{"formula": "Al3As2Bi", "sg": "Imm2", "xc": "N12", "remark": "without LO-TO splitting", "highest Γ-point phonon frequency [cm^-1]": 355}
{"formula": "chalcopyrite magnesium silicon phosphide", "sg": "I-42d", "xc": "DFT (r2SCAN)", "remark": "without LO-TO splitting", "highest Γ-point phonon frequency [cm^-1]": 481}
{"formula": "In2Ga2AlP5", "sg": "Imm2", "xc": "PET-OMAD-S (machine-learned potential)", "remark": "without LO-TO splitting", "highest Γ-point phonon frequency [cm^-1]": 420}
{"formula": "In4AsBi3", "sg": "P-43m", "xc": "DFT-PBEsol", "remark": "without LO-TO splitting", "highest Γ-point phonon frequency [cm^-1]": 182}
{"formula": "CdZn6S7", "sg": "R3m", "case": "+5.4% shear strain between [11-20] and [0001]", "xc": "DFT-PBEsol", "remark": "without LO-TO splitting", "highest Γ-point phonon frequency [cm^-1]": 344}
{"formula": "BaSrAg2P2", "sg": "P-3m1", "case": "-3.6% biaxial strain in the (0001) plane", "xc": "DFT-PBEsol", "remark": "without LO-TO splitting", "highest Γ-point phonon frequency [cm^-1]": 291}
{"formula": "HfTiNi6", "sg": "P-6m2", "xc": "DFT-PBEsol", "remark": "without LO-TO splitting", "highest Γ-point phonon frequency [cm^-1]": 279}
{"formula": "HfMoCN", "sg": "P-6", "xc": "MACE-MPA-0 (machine-learned potential)", "remark": "without LO-TO splitting", "highest Γ-point phonon frequency [cm^-1]": 515}
{"formula": "Sr3PCl3", "sg": "Pm-3m", "xc": "BEEF-vdW", "remark": "without LO-TO splitting", "highest Γ-point phonon frequency [cm^-1]": 213}
{"formula": "Cu4SnSiS6", "sg": "Cm", "case": "-3.6% biaxial strain in the (001) plane", "xc": "hybrid DFT (HSE06)", "remark": "without LO-TO splitting", "highest Γ-point phonon frequency [cm^-1]": 573}
{"formula": "MgBi2", "sg": "I4122", "xc": "DFT-PBEsol", "remark": "without LO-TO splitting", "highest Γ-point phonon frequency [cm^-1]": 232}
{"formula": "KAlGeO4", "sg": "I-4", "case": "on the lattice of KAlSiO4", "xc": "r2SCAN+D3(BJ)-ATM", "remark": "without LO-TO splitting", "highest Γ-point phonon frequency [cm^-1]": 943}
{"formula": "KLaGeF6", "sg": "P3", "xc": "DFT (r2SCAN)", "remark": "without LO-TO splitting", "highest Γ-point phonon frequency [cm^-1]": 454}
{"formula": "ZnSbInS4", "sg": "Imma", "xc": "DFT (r2SCAN)", "remark": "without LO-TO splitting", "highest Γ-point phonon frequency [cm^-1]": 339}
{"formula": "Hf2Ti2GeSi", "sg": "P4mm", "xc": "MACE-MPA-0 (machine-learned potential)", "remark": "without LO-TO splitting", "highest Γ-point phonon frequency [cm^-1]": 312}
{"formula": "ZrAuGa", "sg": "F-43m", "xc": "PET-OMAD-S (machine-learned potential)", "remark": "without LO-TO splitting", "highest Γ-point phonon frequency [cm^-1]": 200}